Computed values

Compound; Space group; Case; Method; Remark; A_iso(¹⁸⁹Os) [MHz]
rutile GeO2; P42/mnm; Os on Ge's site, charge 0, spin 1, about D2h symmetry, nucleus: Os with 6 O at 1.95 to 1.97 Å, part of the defect and with the most spin; DD-PBE0 on HSE06 geometries; "transition-metal guests' couplings missed their lab check; much of the isotropic part may be the PAW potential's error; the PAW potential made test molecules' isotropic parts too large; the orbital term is left out, and may be large; the isotropic part lacks core polarization"; -400
rutile (titanium dioxide); -; osmium incorporated on the titanium sublattice, charge 0, spin 1, about D2h symmetry, nucleus: Os with 6 O at 1.95 to 2.01 Å, part of the defect and with the most spin; DD-PBE0 on HSE06 geometries; "transition-metal guests' couplings missed their lab check; much of the isotropic part may be the PAW potential's error; the PAW potential made test molecules' isotropic parts too large; the orbital term is left out, and may be large; the isotropic part lacks core polarization"; -328
β-gallium oxide; C2/m; osmium incorporated on the gallium sublattice, charge +1, spin 1, on the Ga site with 6 O at a mean 2.00 Å, about Cs symmetry, nucleus: Os with 6 O at 1.96 to 2.06 Å, part of the defect and with the most spin; DFT-HSE06; "transition-metal guests' couplings missed their lab check; much of the isotropic part may be the PAW potential's error; the PAW potential made test molecules' isotropic parts too large; the orbital term is left out, and may be large; the isotropic part lacks core polarization; in a test radical the isotropic part was over 25% off the all-electron value"; -343